DFT results

| Compound | Space group | System | Functional | Remark | Result |
|---|---|---|---|---|---|
| tetragonal barium vanadium oxide (Ba₃VO₅) | I4/mcm | - | PBEsol+DMFT at 600 K | - | magnetic ions' share of the states at the poorer edge of the gap by DMFT, taken as 0 if there is no gap or a wide band sets it 74 % |
| monoclinic zirconium niobium oxide (Zr₆Nb₂O₁₇) | C2 | - | r²SCAN | - | net magnetic moment 0.00 μB per atom |
| BaAl4Se7 | Pc | - | the RPA on formation and cohesion (on r²SCAN's orbitals) | - | cohesive energy by the RPA 3.96 eV per atom; formation energy by the RPA -1.36 eV per atom |
| monoclinic Mn-Fe-Al compound MnFe₃Al(123̄) slab | P2₁/c | - | r²SCAN | - | work function 4.60 eV |
| Cu3PSe4 | Pmn21 | - | DD-r²SCANH with spin-orbit coupling | - | excess of the least direct gap over the band gap by DD-r2SCANH 0.00 eV |
| Heusler InNi₂Mg | - | - | r²SCAN | - | volume 14.3 Å³ per atom |
| NH4CoPO4·6H2O | Pmn21 | - | r²SCAN+U+rVV10 | the magnetic order is undecided | largest atomic moment 2.64 μB; magnetisation 0.15 T; lead of parallel spins over the best other order 0.0 meV per magnetic atom |
| tetragonal NaClF₄(100) slab | I4/mcm | - | r²SCAN | - | surface energy 0.17 J/m² |
| monoclinic barium cobalt nickel silicide (Ba₂CoNi₄Si₄) | C2/m | - | r²SCAN | the magnetic order is undecided | net magnetic moment 0.05 μB per atom |
| tetragonal lithium silver fluoride (Li₂AgF₆) | P4₂/mnm | (211)-oriented surface | r²SCAN | - | surface energy 0.39 J/m² |
| rhombohedral Ca-Pd-Cu compound Ca₂Pd₃Cu(213̄1) slab | R3̄m | - | r²SCAN | - | work function 3.24 eV |
| monoclinic LiHC₂O₂ | P2₁/c | - | r²SCAN+rVV10 | - | shear modulus 11 GPa; Young's modulus 29 GPa |